{"compound": "MgO", "space_group": "Fm-3m", "system": "vanadium (V, which isn't a vacancy) on Mg's site, charge +1, spin 1, about D4h symmetry", "method": "PBEsol on HSE06 geometries", "integrated spin density summed over all Mg sites [electrons]": 0.03, "integrated spin density summed over all O sites [electrons]": 0.18, "integrated spin density summed over all V sites [electrons]": 1.79}